Computed values

| Crystal | Space group | System | Functional | Remark | Result |
|---|---|---|---|---|---|
| WO₃ in non-crystalline form | - | reaction W-O + NH3 → W-NH2 + H-O of one molecule with one W-O bond, at a single W–O bond (length 1.83 Å) picked for a low-lying product, the W attacked having 6 O bonded and the O leaving having 2 W, angled 112° to the bond, TS | r²SCAN+rVV10 | a learned potential made the glass; other bonds change too; its cells are open ones, with large voids; the attacked bond doesn't fully break | imaginary wavenumber ν̃‡ with the spectator glass atoms fixed 1037 cm-1; W–O distance (attacked atom to leaving atom) 2.02 angstrom; distance between the attacked W and the N of the molecule 2.08 angstrom; internuclear distance r from the transferred H to the N of the attacking molecule 1.45 angstrom; distance d(O–H) between the leaving and transferred atoms 1.11 angstrom |
| wurtzite GaN | P63mc | F on N's site next to In on Ga's site, charge +1, spin 1/2, about Cs symmetry, nucleus: Ga with 4 N at 1.93 to 1.97 Å, 5.52 Å from the atom with the most spin, mean of 2 alike | DD-PBE0 on HSE06 geometries | this charge is never the stable one; the isotropic part lacks core polarization | Fermi contact term for ⁶⁹Ga 22.2 MHz; ⁶⁹Ga anisotropic hyperfine parameter b (A∥ = a + 2b) 1.14 MHz |
| the reaction SiH(CH3)3* → Si(CH3)3* + H* on Mo(110) precovered with 10.7 Si per nm² | - | 1.12 nm² cell | r²SCAN+rVV10//rev-vdW-DF2 | the same calculation in rev-vdW-DF2 missed its lab check on clean surfaces' barriers; the clean surface's value is doubtful | ΔE_TS relative to the clean surface (gas-phase reference for both) 0.02 eV |
| amorphous SiO2 with 4.1 OH per nm² | - | band of the bend of OH bonded to Si (mixed with the Si-O stretch of OH bonded to Si; one mode per cell) at the reacting site before the step O-H* + O-Hf(NEtMe)3* → (O)2Hf(NEtMe)2* + HNEtMe (earlier: Hf(NEtMe)4 binds at O-H and loses NEtMe as HNEtMe), 1.5 nm² cell | GGA-PBEsol | such values missed their lab check in r2SCAN+rVV10; one small patch, and a learned potential made the glass | harmonic vibrational wavenumber ν̃ 1056 cm-1 |
| adsorbate-free NiAl(110) | - | ordered monolayer of the alcohol C12H26O (R-OH → RO* + ½ H2, R = dodecyl), grafting density 3.46 molecules/nm², 2 per simulation cell | rev-vdW-DF2 | not checked against measurements | energy of reaction per attached molecule starting from the unfunctionalised substrate and the gas (negative if downhill) -1.81 eV; area-normalised energy of reaction between the uncoated substrate and the vapour (negative when exothermic) -6.3 eV/nm²; work function of the surface without the monolayer 4.89 eV |
| baddeleyite-type hafnium dioxide | - | complex of substitutional tantalum on the hafnium site and substitutional yttrium on the hafnium site, charge -1, spin 1/2, about C1 symmetry, nucleus: Y with 7 O at 2.17 to 2.36 Å, part of the defect, 3.31 Å from the atom with the most spin | HSE | - | Voronoi spin population of the atom 0.000 electrons |
| surface reaction SiI₃(a) → SiI₂(a) + I(a) on the Si termination of hexagonal MoSi₂(10-11) | - | - | RPBE//rev-vdW-DF2 | the surface itself rearranges; an adsorbate has partly split; further bonds break past the saddle | E_TS − E_IS, with the adsorbed reactant as initial state 0.06 eV |
| Ru(PF₃)₅ on CO/Ru(0001) at a precoverage of 5.7 CO/nm² | - | 1.59 nm² surface supercell | RPBE//rev-vdW-DF2 | the same calculation in rev-vdW-DF2 missed its lab check on clean surfaces | E_ads (negative if bound) 0.77 eV; ΔΔE_ads vs. clean surface (positive = weaker binding) 0.35 eV |
| monoclinic ZrO2 | P21/c | Cl on O's site next to Ge on Zr's site, charge 0, spin 1/2, on the O site with 3 Zr at a mean 2.09 Å, about C1 symmetry, nucleus: O with 1 Ge at 1.82 Å and 2 Zr at 2.06 to 2.17 Å, 1.82 Å from the atom with the most spin | HSE | this charge is never the stable one | integrated p spin density inside the atomic PAW sphere 0.040 electrons |
| Ir(111) slab with a p(2×2) array of O adatoms in threefold fcc positions (¼ monolayer) | - | Nb atom (in Cl4Nb; bonded to 4 Cl, and to O and 2 Ir of the surface) of reacted NbCl5 (split into Cl4Nb (on Ir and O) and Cl (on Ir)), surface coverage 0.98 nm⁻² | r²SCAN on r²SCAN+rVV10 geometries | other products may be lower | Nb Bader charge (ground state) 2.24 e; Nb Bader charge (core-hole state, incl. hole charge) 1.86 e; extra electrons in the adsorbate's Bader volumes with the core hole relative to the ground state (overestimate of charge transfer) 1.21 |
| gaseous NbCl4(NHMe) | - | name: tetrachloro(methylamido)niobium | G0W0@ωB97X-D3(BJ)//ωB97X-D3(BJ) | not checked against measurements | electron binding energy of occupied level 13, numbered downward from the highest with degenerate levels taken together 14.1 eV; electron binding energy of occupied level 14, numbered downward from the highest with degenerate levels taken together 15.6 eV; electron binding energy of occupied level 15, numbered downward from the highest with degenerate levels taken together 15.7 eV; electron binding energy of occupied level 16, numbered downward from the highest with degenerate levels taken together 17.3 eV; electron binding energy of occupied level 17, numbered downward from the highest with degenerate levels taken together 22.5 eV; electron binding energy of occupied level 18, numbered downward from the highest with degenerate levels taken together 24.6 eV |
| aluminum arsenide | #216 | stretched along [221], otherwise unconstrained | RPBE | not checked against measurements | ε_eng at peak tensile stress 19 % |
| one Se atom on isolated single-layer h-BN with a tetravacancy of one N and its three neighbours, functionalized with 6 H atoms, one on each rim atom | - | - | HSE06-D3(BJ) on r²SCAN+rVV10 geometries | barely checked against measurements | energy released on binding the free atom at its most stable site 0.74 eV; change in adsorption energy from the pristine sheet to the deepest site, negative if more strongly bound -0.26 eV |
| amorphous oxide of Ga and Zn in the atomic ratio 1:1 | - | O atom (bonded to 2 Ga and 1 Zn; to 3 Ga without the defect; 3.37 Å from the defect) at an O vacancy (charge +2; the missing O was bonded to 1 Ga and 2 Zn; nearest metals Zn at 2.5 Å, Zn at 2.5 Å, Ga at 2.8 Å, Ga at 3.1 Å and Ga at 3.4 Å) | r²SCAN | not checked against measurements; a learned potential made the glass; includes a lasting rearrangement of the glass; without the cell's charged background, about 0.2 eV higher per unit of positive charge; with the core hole its sign may differ | O 1s BE shift (initial state only) vs. mean O BE of the defect-free film 0.44 eV; initial-state contribution to the O 1s binding energy shift, referenced to the same atom with no defect present 0.12 eV |
| InGaZnO₄ in non-crystalline form | - | reaction Zn-O + HCl → Zn-Cl + H-O of one molecule with one Zn-O bond, at one 1.97 Å bond picked for a low product, with the attacked Zn bonded to 4 O, and the leaving O to 2 Zn and 2 In at angles of 84°, 113° and 166° to the bond | r²SCAN+rVV10 | this method missed its lab check on reaction energies; a learned potential made the glass; other bonds change too; the search is unsure in glasses with a metal; the molecule falls apart with no barrier; the attacked bond doesn't fully break | ΔE_rxn (vs. free molecule + empty glass, negative = favourable) -1.14 eV |
| CHCHCHCH on Hf/N-terminated HfN(100) | - | - | rev-vdW-DF2 | this method missed its lab check | E_form using CH₄ gas and H₂ gas as references 4.14 eV |